Within r²SCAN+U, the Ni3Nd4O8 (101) surface (I4/mmm) (top layer NiO, then O, from the bulk band edges) (remark: 4f levels left out) is found to have an ionization energy of 4.64 eV.
the AlCuTeS (11-1) surface (Cc) (top layer S, then Al, from the bulk band edges) was studied in hybrid DFT (HSE06), where its ionization energy equals 5.69 eV.
the WLuO4 (11-1) surface (P2/c) (top layer O, then 2 O, from the bulk band edges) was studied in hybrid DFT (HSE06), where its ionization energy equals 4.88 eV.
the Sr2Si5N8 (001) surface (Pmn21) (top layer Si, then Sr, from the bulk band edges) was studied in DFT (r2SCAN), where its ionization energy equals 3.82 eV.
Within DFT (r2SCAN), the GaAgSeS (110) surface (Cc) (top layer Ag, then Se, from the bulk band edges) is found to have an ionization energy of 5.45 eV.
Within hybrid DFT (HSE06), the (110) surface of RhAsO4 (I41md) (ending in 2 O over RhAs, from the bulk band edges) is found to have an ionization energy of 7.46 eV.
Within hybrid DFT (HSE06), the β-rhenium tetrachloride (011) surface (top layer Cl, then Cl, Cl and Cl, from the bulk band edges) is found to have an ionization energy of 7.47 eV.
the potassium phosphide (10-11) surface (P63/mmc) (top layer K, then 2 K, from the bulk band edges) was studied in r²SCAN+rVV10, where its ionization energy equals 1.99 eV.